Computed values

| Compound | Space group | System | Theory | Electron-phonon resistivity at 300 K [μΩ·cm] |
|---|---|---|---|---|
| AuAs | Cmcm | - | PBEsol | 19.4 |
| TiVP | Pmmn | - | PBEsol | 37.2 |
| Ta2NbN3 | Ima2 | - | r²SCAN | 12.2 |
| Sr3InO | Pm-3m | +1% biaxial strain in the (001) plane | r²SCAN | 66.7 |
| Hf4AgN2S | P-6m2 | - | PBEsol | 40.8 |
| Lu2Rh3Ge | R-3m | - | PBEsol | 28.5 |
| Ag2Pd3Sn2 | R3m | at the lattice parameters of Mg2Pd3Sn2 | PBEsol | 11.4 |
| BaAl2PtSi | I4mm | at the lattice parameters of BaMg2PtSi | PBEsol | 32.1 |